## (110) cubic Pd1 Rh1 Y1 Zn1 surface (F-43m, cubic), t_film = 4.5 Å
DFT (r2SCAN) results
calculated band gap: 0.00 eV

## Ti10Ge7 (P-31m), Ta substituting for Ti (site 2 of 3), 1 in 20
DFT (r2SCAN) results
substitution energy: 0.46 eV

## triclinic As1 Ge2 Hg1 P3 Zn1 (P1, triclinic)
hybrid DFT (HSE06) results
formation energy: -0.13 eV per atom

## tetragonal Pd4 Si2 Sr1 (P4₂/mnm, tetragonal), neutral Sr vacancy, 28-atom supercell
DFT (r2SCAN) results
density of states within about 0.4 eV of the Fermi level: 0.409 states/eV per atom